Computed values

We ran r2SCAN meta-GGA on the (10-10) surface of ZnO [P63mc] (ending in ZnO over ZnO, from the bulk band edges) and found that its ionisation energy is 6.1 eV. Experimentally, ZnO (zincite, P63mc) has an ionisation energy of 7.8 eV (film, nanostructure, nanocrystalline coating, surface not cleaned in vacuum, XPS valence band edge).
We ran r2SCAN meta-GGA on the (001) surface of Na2CrO4 [Cmcm] (ending in half a plane of Na over O, from the bulk band edges) and found that its ionisation energy is 6.4 eV.
When the γ-barium metaphosphate(001) surface (O-terminated, with P beneath, from the bulk band edges) is calculated with r2SCAN meta-GGA, the ionisation energy is 8.9 eV.
When the KNaTeO₃·3H₂O(101̄0) surface [P31c, trigonal] (terminated by 2 O, with H beneath, from the bulk band edges) is calculated with r2SCAN meta-GGA, the ionisation energy is 5.3 eV.
We ran r2SCAN meta-GGA on the (001) surface of CuMg2V2O8 [P21/c] (ending in O (out of VO) over O, V (out of VO) and Mg, from the bulk band edges) and found that its ionisation energy is 8.0 eV.
When the BaSi2-type strontium digermanide(101) surface (SrGe₂-terminated, with Ge beneath, from the bulk band edges) is calculated with r2SCAN meta-GGA, the ionisation energy is 4.0 eV.
When the CuBSeS(010) surface [Cc, monoclinic] (S-terminated, with B beneath, from the bulk band edges) is calculated with HSE06 hybrid DFT, the ionisation energy is 5.5 eV.
When the (110) surface of K2AuSb [Cmcm] (ending in half a plane of K over Sb, from the bulk band edges) is calculated with r2SCAN+rVV10, the ionisation energy is 2.6 eV.